Computed values

r2SCAN gives As2 S3 Sc6 Sn1 in C2/m an As 4s orbital occupancy per atom of 1.6, an EF-referenced center of mass of the occupied As 4s partial DOS of -11.53 eV, an As 4p orbital occupancy per atom of 4.1, an EF-referenced center of mass of the occupied As 4p partial DOS of -3.36 eV, a S 3p orbital occupancy per atom of 4.8 and an EF-referenced center of mass of the occupied S 3p partial DOS of -5.29 eV.

r²SCAN+rVV10 predicts that S1 Se2 Y2 in Immm has a pressure derivative of the band gap of -63.6 meV/GPa, a calculated volume deformation potential of the band gap aV of 3.00 eV, a calculated direct band gap deformation potential ∂Eg,dir/∂ln V of 2.20 eV and a bulk modulus of 47.1 GPa.

r2SCAN gives Ca8Rh2Ag intermetallic in Cm a ΔHf of -0.23 eV atom⁻¹.

r²SCAN+U gives B2 Ba2 Fe2 Mg1 O18 P4 in P-1 a ΔHf of -2.72 eV atom⁻¹.

r2SCAN predicts that lanthanum magnesium silicide (LaMg2Si2) in I4/mmm has an ωp of 4.66 eV, an rms band velocity at the Fermi level of 6.46 ×10⁵ m/s, a resistivity–mean free path product (ρλ) of 15.4 ×10⁻¹⁶ Ω m², a smallest intraband plasma frequency of 3.23 eV, a Drude plasma energy (maximum over directions) of 6.65 eV and a ρ0λ along the best axis of 7.98 ×10⁻¹⁶ Ω m².

r2SCAN gives iron zirconium germanide (Fe2ZrGe) in Fm-3m a site-averaged Fe spin moment (incl. induced contributions) of 1.55 μ_B.

r2SCAN predicts that LaPt2In5 intermetallic in Immm has a La 5d contribution to N(EF) in states per eV per La atom of 0.49, a La 4f contribution to N(EF) in states per eV per La atom of 0.11, a Pt 5d contribution to N(EF) in states per eV per Pt atom of 0.19, an In 5s contribution to N(EF) in states per eV per In atom of 0.056 and an In 5p contribution to N(EF) in states per eV per In atom of 0.23.

r2SCAN gives IrGa2Al intermetallic in Cmcm an Al NQCC (absolute value) of 17.9 MHz and a max. NQR freq. (Al) of 4.78 MHz.

r²SCAN+U+rVV10 predicts that Fe1 H10 N4 O8 S2 in P-1 has an effective electron mass at 2° to the [101] direction of 42 m_0.

r2SCAN predicts that Mn2RhAu intermetallic in Pmmm has a net magnetic moment μ of 0.00 μB/atom.

r2SCAN gives Mn2Co3Zn intermetallic in Cmmm a net magnetization of 1.78 T and a degree of spin polarisation at the Fermi energy of -26 %.

r2SCAN predicts that La3Pt4Ga2 intermetallic in C2/m has an average Bader volume of La of 22.1 Å³, an average Bader volume of Pt of 25.1 Å³ and an average Bader volume of Ga of 17.1 Å³.

r2SCAN gives Y2Cu2Sn intermetallic in P4/mbm an absorption cross section per unit volume of a small sphere in water from 400 to 700 nm of 17 μm²/μm³ and an absorption cross section per unit volume of a small sphere in water from 700 to 1350 nm of 5.1 μm²/μm³.

HSE06 gives calcium manganese plutonium oxide (Ca2MnPuO6) in R-3 a magnitude of the largest Pu magnetic moment within atomic spheres of 3.53 μ_B and a magnitude of the largest Mn magnetic moment within atomic spheres of 2.76 μ_B.

r²SCAN+rVV10 predicts that C24H12Br2O6 in P-1 has a calculated Eg^dir of 3.73 eV.

r2SCAN predicts that magnesium tin fluoride (MgSnF6) in Fm-3m has a ratio of bulk modulus to shear modulus of 2.00, a vl of 6.26 km s⁻¹, a shear-wave speed cs of 3.43 km s⁻¹, a Debye-averaged speed of sound of 3.82 km s⁻¹, a Debye temperature TD of 458 K and a minimum lattice thermal conductivity of 1.2 W m⁻¹ K⁻¹.